Computed values

Within CHGNet 0.3.0 (machine-learned potential), Al₄ZnMgO₈ (F-43m, cubic) (-0.75% biaxial strain in the (111) plane) is found to have an energy relative to the unstrained cell of 1.183 meV/atom and a mean in-plane stress, positive in tension of -2.550 GPa.

InTlS₃ (R3m, rhombohedral) (-1% biaxial strain in the (0001) plane) was studied in MACE-MPA-0+D3(BJ) (machine-learned potential), where its energy relative to the unstrained cell equals 1.691 meV/atom and its mean in-plane stress, positive in tension equals -1.243 GPa.

LiNO₃ (R-3c, rhombohedral) (+0.75% uniaxial strain along [11-20]) was studied in PET-MAD-S 1.6 (machine-learned potential), where its energy relative to the unstrained cell equals 0.172 meV/atom and its uniaxial stress, positive in tension equals 0.727 GPa.

TiWO5 (Amm2) (-2.4% biaxial strain in the (001) plane) was studied in vdW-DF-C09, where its energy relative to the unstrained cell equals 25.56 meV/atom and its mean in-plane stress, positive in tension equals -12.49 GPa.

Within GGA-PBE, ZrHfGe₄Si₂O₁₆ (C2/m, monoclinic) (-1.5% biaxial strain in the (001) plane) (remark: doubtful: it includes the strain energy of another functional's geometry) is found to have an energy relative to the unstrained cell of 12.33 meV/atom.

Within GGA-PBEsol, a nanosheet of MoS₂ (-2% biaxial strain in its plane) is found to have an energy relative to the unstrained cell of 11.52 meV/atom and a mean in-plane stress, positive in tension of -3.110 N/m.

Within PBE+D3(BJ), Ga₄SeS₃ (P3m1, trigonal) (+2.4% uniaxial strain along [1-100], other dimensions held) is found to have an energy relative to the unstrained cell of 3.717 meV/atom and a uniaxial stress, positive in tension of 2.388 GPa.

Within GGA-PBE, GaN (+2% uniaxial strain along [1-100]) is found to have an energy relative to the unstrained cell of 3.931 meV/atom and a uniaxial stress, positive in tension of 5.472 GPa.

Sn₄S₃Se₂Te₃ (Pm, monoclinic) (-1.2% uniaxial strain along [010]) was studied in optB86b-vdW (remark: doubtful: it includes the strain energy of another functional's geometry), where its energy relative to the unstrained cell equals 1.389 meV/atom.

A nanosheet of CrGeTe₃ (+2.4% biaxial strain in its plane) was studied in MACE-MPA-0 (machine-learned potential), where its energy relative to the unstrained cell equals 9.462 meV/atom and its mean in-plane stress, positive in tension equals 1.433 N/m.

Pb₄Hg₃InNa₈ (P-6m2, hexagonal) (-1.5% biaxial strain in the (0001) plane) was studied in PBEsol+D3(BJ) (remark: doubtful: it includes the strain energy of another functional's geometry), where its energy relative to the unstrained cell equals -12.15 meV/atom.

Mg3CoF8 (Cmmm) (+2% biaxial strain in the (100) plane) was studied in GGA-PBEsol (remark: doubtful), where its energy relative to the unstrained cell equals 5.825 meV/atom.

Within GGA-PBE, NbNaS₂ (P6₃/mmc, hexagonal) (-1.5% biaxial strain in the (0001) plane) is found to have an energy relative to the unstrained cell of 5.381 meV/atom and a mean in-plane stress, positive in tension of -3.033 GPa.

L10 ZnNi (P4/mmm, tetragonal) (+1% biaxial strain in the (001) plane) was studied in PET-MAD-S 1.6 (machine-learned potential), where its energy relative to the unstrained cell equals 0.621 meV/atom and its mean in-plane stress, positive in tension equals 0.824 GPa.

TaSi₃C₄ (P3m1, trigonal) (+3% uniaxial strain along [11-20]) was studied in PET-MAD-S 1.6 (machine-learned potential), where its energy relative to the unstrained cell equals 11.58 meV/atom and its uniaxial stress, positive in tension equals 10.83 GPa.

Zr3MoC4 (C2/m) (+1.5% uniaxial strain along [001]) was studied in MACE-MPA-0 (machine-learned potential), where its energy relative to the unstrained cell equals 3.525 meV/atom and its uniaxial stress, positive in tension equals 6.099 GPa.

LaSO (Cmce, orthorhombic) (+0.75% uniaxial strain along [100]) was studied in GGA-PBEsol, where its energy relative to the unstrained cell equals 0.370 meV/atom and its uniaxial stress, positive in tension equals 0.847 GPa.

Co₄GeSi₃ (R3, rhombohedral) (-1% uniaxial strain along [11-20]) was studied in DFT-LDA, where its energy relative to the unstrained cell equals 1.047 meV/atom and its uniaxial stress, positive in tension equals -3.163 GPa.

Si₄CGe₃ (Amm2, orthorhombic) (+0.5% uniaxial strain along [010]) was studied in MACE-MPA-0 (machine-learned potential), where its energy relative to the unstrained cell equals 0.154 meV/atom and its uniaxial stress, positive in tension equals 0.537 GPa.

O3-CoNaO₂ (R-3m, rhombohedral) (+2.4% uniaxial strain along [1-100], other dimensions held) was studied in r²SCAN (remark: doubtful), where its energy relative to the unstrained cell equals 5.717 meV/atom.

Ru₂CaSrO₆ (Imm2, orthorhombic) (-1.5% uniaxial strain along [100]) was studied in SevenNet-l3i5 (machine-learned potential), where its energy relative to the unstrained cell equals 1.267 meV/atom and its uniaxial stress, positive in tension equals -2.226 GPa.

Within MACE-MPA-0 (machine-learned potential), Ti₄C₃N (R-3m, rhombohedral) (-1.5% biaxial strain in the (0001) plane) is found to have an energy relative to the unstrained cell of 8.657 meV/atom and a mean in-plane stress, positive in tension of -9.392 GPa.

wurtzite GaP (P6₃mc, hexagonal) (-2.4% uniaxial strain along [0001], other dimensions held) was studied in GGA-PBEsol, where its energy relative to the unstrained cell equals 7.377 meV/atom and its uniaxial stress, positive in tension equals -4.806 GPa.

ZnCdSe₂ (P3m1, trigonal) (+4.5% shear strain between [1-100] and [0001]) was studied in Stillinger-Weber (force field), where its energy relative to the unstrained cell equals 3.889 meV/atom and its shear stress equals 1.132 GPa.

A sheet of WMoO6 (-0.75% biaxial strain in its plane) was studied in DFT-LDA, where its energy relative to the unstrained cell equals 1.653 meV/atom and its mean in-plane stress, positive in tension equals -2.108 N/m.

Within rigid-ion Morse (force field), SnTiBa₂O₆ (P4/mmm, tetragonal) (+1.5% uniaxial strain along [100], other dimensions held) is found to have an energy relative to the unstrained cell of 2.207 meV/atom and a uniaxial stress, positive in tension of 3.422 GPa.

Within MACE-MPA-0 (machine-learned potential), Ni₂La₂I (P-6m2, hexagonal) (-0.75% biaxial strain in the (11-20) plane) is found to have an energy relative to the unstrained cell of 0.468 meV/atom and a mean in-plane stress, positive in tension of -0.383 GPa.

Within r²SCAN, Zn₃CdS₂Se₂ (R3m, rhombohedral) (+2.4% biaxial strain in the (11-20) plane, other dimensions held) is found to have an energy relative to the unstrained cell of 12.07 meV/atom and a mean in-plane stress, positive in tension of 3.394 GPa.

Within SevenNet-0+D3(BJ) (machine-learned potential), WSeTe (P-3m1) (+2% biaxial strain in the (0001) plane) is found to have an energy relative to the unstrained cell of 8.821 meV/atom and a mean in-plane stress, positive in tension of 3.105 GPa.

BAs (P6₃/mmc, hexagonal) (-0.5% biaxial strain in the (0001) plane) was studied in r2SCAN+rVV10, where its energy relative to the unstrained cell equals 1.391 meV/atom and its mean in-plane stress, positive in tension equals -2.372 GPa.

Within CHGNet 0.3.0 (machine-learned potential), Co₃Fe (Pmm2, orthorhombic) (+0.5% biaxial strain in the (001) plane) is found to have an energy relative to the unstrained cell of 0.288 meV/atom and a mean in-plane stress, positive in tension of 0.815 GPa.

rock-salt AgCl (Fm-3m, cubic) (+2.4% biaxial strain in the (111) plane, other dimensions held) was studied in GGA-PBE, where its energy relative to the unstrained cell equals 6.009 meV/atom and its mean in-plane stress, positive in tension equals 1.884 GPa.